Formula & Space group & System & Method & Result \\
\hline
hexagonal dinickel silicide (Ni$_2$Si) & P$\bar{6}$2m & (10$\bar{1}$0) facet, 22.1 Å film & r2SCAN & nearest-neighbor distance averaged over all atoms 2.316 Å; film thickness (nucleus to nucleus) 20.54 Å; minimum interatomic distance 2.271 Å \\
cubic GaMg$_3$ & Pm$\bar{3}$m & (111) facet, 7.5 Å film & r2SCAN & nearest-neighbor distance averaged over all atoms 3.026 Å; film thickness (nucleus to nucleus) 5.250 Å; minimum interatomic distance 3.006 Å \\
tetragonal GeLi$_2$RaSe$_4$ & I$\bar{4}$2m & (100) facet, 3.5 Å film & HSE06 & nearest-neighbor distance averaged over all atoms 2.530 Å; film thickness (nucleus to nucleus) 2.471 Å; minimum interatomic distance 2.389 Å \\
cubic LiNi$_2$Si & Fm$\bar{3}$m & (110) facet, 5.8 Å film & r2SCAN & nearest-neighbor distance averaged over all atoms 2.311 Å; film thickness (nucleus to nucleus) 5.196 Å; minimum interatomic distance 2.196 Å \\
FeNi$_8$Pt$_2$ & - & thin (100)-oriented layer, about 12 Å thick (on the ordered crystal's own axes), with Pd for the outermost Pt & PBEsol & nearest-neighbor distance averaged over all atoms 2.423 Å; thickness between the outermost atoms 11.60 Å; first-neighbor distance from a substitutional site to the film's host atoms 2.497 Å \\
rhombohedral CdGaSbTe & R3m & (11$\bar{2}$0) facet, 6.6 Å film & HSE06 & nearest-neighbor distance averaged over all atoms 2.683 Å; film thickness (nucleus to nucleus) 4.926 Å; minimum interatomic distance 2.619 Å \\
dichromium boride (Cr$_2$B) & - & thin (010)-oriented layer, about 7 Å thick, with Fe for the outermost Cr & PBEsol & nearest-neighbor distance averaged over all atoms 2.065 Å; thickness between the outermost atoms 6.210 Å; first-neighbor distance from a substitutional site to the film's host atoms 2.132 Å \\
rutile SnO2 & P42/mnm & (101) surface, 5.3 Å film & HSE06 & nearest-neighbor distance averaged over all atoms 1.989 Å; film thickness (nucleus to nucleus) 4.292 Å; minimum interatomic distance 1.958 Å \\